First-principles data

Formula  System  Method  Remark  Segregation energy from a substitutional site in bulk Mo (negative if bound) [eV]
Sn at the (530)[001] Σ17 symmetric tilt GB in bcc Mo  X_Mo substitutional at the GB, distance to GB plane 2.6 Å, one X atom per 0.87 nm²  r²SCAN  this method missed its lab check  0.01